DFT results

| crystal | symmetry | method | result |
|---|---|---|---|
| La3Ni2Ga7 | R-3m | r²SCAN | mean Bader basin volume (La) 22.4 Å³; mean Bader basin volume (Ni) 14.8 Å³; mean Bader basin volume (Ga) 18.8 Å³ |
| CsTa2(P3O10)(PO4)2 | P-1 | r²SCAN | mean Bader basin volume (Cs) 38.3 Å³; mean Bader basin volume (Ta) 8.9 Å³; mean Bader basin volume (P) 2.9 Å³; mean Bader basin volume (O) 17.0 Å³ |
| CuNpSe2 | P21/c | r²SCAN | mean Bader basin volume (Cu) 13.9 Å³; mean Bader basin volume (Np) 21.4 Å³; mean Bader basin volume (Se) 26.9 Å³ |
| Sc2AuGa2 | P4/mbm | r²SCAN | mean Bader basin volume (Sc) 12.0 Å³; mean Bader basin volume (Au) 27.9 Å³; mean Bader basin volume (Ga) 20.2 Å³ |
| VMnAl | I4mm | r²SCAN | mean Bader basin volume (V) 12.6 Å³; mean Bader basin volume (Mn) 15.6 Å³; mean Bader basin volume (Al) 13.6 Å³ |
| ScGa2Al3 | C2/c | r²SCAN | mean Bader basin volume (Sc) 11.5 Å³; mean Bader basin volume (Ga) 21.6 Å³; mean Bader basin volume (Al) 15.6 Å³ |
| Sr4NTe2 | I4/mmm | r²SCAN+rVV10 | mean Bader basin volume (Sr) 21.0 Å³; mean Bader basin volume (N) 20.0 Å³; mean Bader basin volume (Te) 55.9 Å³ |
| La2Mg4NiPd | Amm2 | r²SCAN | mean Bader basin volume (La) 27.0 Å³; mean Bader basin volume (Mg) 12.9 Å³; mean Bader basin volume (Ni) 38.1 Å³; mean Bader basin volume (Pd) 41.0 Å³ |
| C9H7BrCuN3O2 | P-1 | r²SCAN+rVV10 | mean Bader basin volume (Cu) 15.0 Å³; mean Bader basin volume (C) 9.1 Å³; mean Bader basin volume (O) 17.0 Å³; mean Bader basin volume (N) 12.3 Å³; mean Bader basin volume (H) 4.9 Å³; mean Bader basin volume (Br) 31.7 Å³ |
| Ag6MoF12 | R-3 | r²SCAN | mean Bader basin volume (Ag) 19.7 Å³; mean Bader basin volume (Mo) 9.2 Å³; mean Bader basin volume (F) 14.2 Å³ |
| C15H14FNO2 | C2 | r²SCAN+rVV10 | mean Bader basin volume (C) 10.1 Å³; mean Bader basin volume (H) 6.1 Å³; mean Bader basin volume (O) 14.7 Å³; mean Bader basin volume (N) 15.2 Å³; mean Bader basin volume (F) 15.8 Å³ |
| Ba2CaMg16 | R3m | r²SCAN | mean Bader basin volume (Ba) 32.6 Å³; mean Bader basin volume (Ca) 17.5 Å³; mean Bader basin volume (Mg) 27.5 Å³ |